Calculated properties

r²SCAN+rVV10 run on 2,2,6,6-tetramethyl-3,5-heptanedione (enol) adsorbed on amorphous SiO2 with 2.1 OSiMe3 and 2.1 OH per nm², coverage 0.69 per nm², intact (remark: distant slab atoms move, so it may depend on the cell's size; one small patch, and a learned potential made the glass; the surface is metastable, as it has a lower form; at best metastable, as a reacted form is lower in r2SCAN+rVV10) finished: shortest O-H···O hydrogen bond length, from surface H to acceptor O = 1.70 Å
r²SCAN+rVV10 run on hexafluoroacetylacetone (enol) adsorbed on β-Si3N4(0001) with 6.0 F and 6.0 NH per nm², coverage 0.67 per nm², intact finished: shortest H-bond distance r(H···O), surface N-H donor = 2.24 Å, maximum adsorption-induced C–F bond length change = 0.027 Å
r²SCAN+rVV10 run on MeOH adsorbed on hydroxylated α-Al2O3(0001), with 15.3 bridging OH per nm², coverage 0.73 per nm², intact finished: shortest hydrogen bond (O-H···O), adsorbate H to acceptor = 1.65 Å, maximum adsorption-induced O–H bond length change = 0.033 Å, maximum adsorption-induced C–O bond length change = -0.004 Å, maximum adsorption-induced C–H bond length change = 0.003 Å
r²SCAN+rVV10 run on phenol adsorbed on TiN(111), with a full layer of NH in the places of the next N, coverage 1.08 per nm², intact (remark: an idealized termination) finished: shortest O-H···N hydrogen bond length, from adsorbate H to acceptor N = 2.11 Å, maximum adsorption-induced O–H bond length change = 0.018 Å